Calculated properties

## InAlSe2 [Cm]
HSE06@PBE results
calculated width of the largest electronic gap close to EF: 1.837 eV
calculated HOMO-LUMO energy gap ΔEHL: 1.837 eV

## Si [C2/m, monoclinic], Bi on a lattice site (site 2 of 4), 1 in 32
r²SCAN results
calculated width of the largest electronic gap close to EF: 0.253 eV
calculated HOMO-LUMO energy gap ΔEHL: 0.000 eV
measured: undoped Si (Fd-3m): band gap = 1.11 eV (300 K)